Simulation summary

Formula  Symmetry  System  Method  Remark  Energy per atom referenced to the R3 atomic arrangement [meV per atom]
ordered Si₀.₅Ge₀.₅SbSe₃  R3̄  100% unlike-species pairs, R3̄ ordering  rev-vdW-DF2  -  0.177
PdNiCa₂O₆  R3̄  100% unlike-species pairs, R3̄ ordering  HSE  -  1.447
SnZrTiS₆  R3̄  0% unlike-species pairs, R3̄ ordering  vdW-DF  doubtful: it includes the strain energy of another functional's geometry  -2.761
Al₃PtIrMo₃  P3  58% unlike-species pairs, P3 ordering  HSE03  doubtful: it includes the strain energy of another functional's geometry  -7.534
Ge₂AlTaO₆  R3̄  100% unlike-species pairs, R3̄ ordering  vdW-DF2  doubtful: it includes the strain energy of another functional's geometry  0.069
In₃ScS₆  R3̄  -  HSE12s  doubtful: it includes the strain energy of another functional's geometry  -8.536